First-principles data

When a Zn atom (neighbours O at 1.92, 1.93, 1.99 and 2.01 Å; nearest metal Zn at 3.00 Å; 4.71 Å from the defect) at an O vacancy holding one H (charge 0; as H on metal; the missing O was bonded to 3 In and 1 Ga; nearest metals Ga at 1.9 Å, In at 2.3 Å, In at 2.5 Å, In at 2.8 Å and In at 2.9 Å) in underdense amorphous InGaZnO4 of density 5.53 g/cm³ is calculated with DFT (r2SCAN) (remark: not checked against measurements; a learned potential made the glass; the isotropic part lacks core polarization; this form is never the stable one in HSE06), the isotropic ⁶⁷Zn hyperfine coupling is -6.1 MHz, the principal ⁶⁷Zn hyperfine value (smallest in size) is -5.8 MHz, the principal ⁶⁷Zn hyperfine value (middle in size) is -6.0 MHz and the principal ⁶⁷Zn hyperfine value (largest in size) is -6.6 MHz.